According to DFT (r2SCAN), a Si dangling bond (backed by two Si and one O) with added H near the interface of SiO2 on Si(001) (model 3) (0.8 Å into the Si from interface 2) (remark: one site in one model; this method missed its lab check) has a Si–H bond length in charge state 0 of 1.465 Å, a harmonic Si-H stretching-mode wavenumber (q = 0) of 2341 cm-1, an anharmonically corrected Si-H stretching frequency, q = 0 of 2284 cm-1, a harmonic ν̃(Si–D) for defect charge 0 of 1684 cm-1 and an anharmonic Si-D stretch wavenumber at charge state 0 of 1654 cm-1.